Computed values

Crystal; Symmetry; Functional; Remark; Magnetic moment per atom [μB/atom]
rubidium niobate; P63/mmc; r2SCAN meta-GGA; -; 0.00
ZnGaSe2; Pmn21; r2SCAN+rVV10; -; 0.00
SrZn2MoN4; P6522; r2SCAN meta-GGA; -; 0.00
MnCuZnP2; Immm; r2SCAN+rVV10; -; 0.00
GaMo3N5; Pna21; r2SCAN+rVV10; -; 0.00
CdIn2P2Te; Imm2; r2SCAN+rVV10; -; 0.00
LuSc3O6; R-3m; r2SCAN meta-GGA; -; 0.00
Ge2SiO6; Ibam; HSE06 hybrid DFT; -; 0.00
Ba2Sb2Te5; P21; r2SCAN meta-GGA; -; 0.00
CuMn3F8; C2/m; r2SCAN+U; -; 1.17
Ca3Hf2Ge; Fd-3m; r2SCAN meta-GGA; -; 0.00
La2Sn2O5; P21/m; r2SCAN+rVV10; -; 0.00
silicon diselenide; I-42d; r2SCAN+rVV10; -; 0.00
RbSiNH4F14; I-4; r2SCAN meta-GGA; -; 0.00
InZrSbO6; P2; r2SCAN+rVV10; -; 0.00
D023 zirconium trialuminide; -; r2SCAN meta-GGA; -; 0.00
NiP2Se7; C2/c; r2SCAN+rVV10; -; 0.00
In7Ge3; P2/m; r2SCAN meta-GGA; -; 0.00
Y5AsP3; Cm; r2SCAN meta-GGA; -; 0.00
CoRhPt; I4mm; r2SCAN meta-GGA; -; 1.16
AuV3O6; Pm; r2SCAN+U; the magnetic order is undecided; 0.20
La2ZnNiS5; P4/ncc; r2SCAN+rVV10; -; 0.00
InNbWN4; P3m1; r2SCAN meta-GGA; -; 0.02
NiZrWN4; P-1; r2SCAN meta-GGA; -; 0.00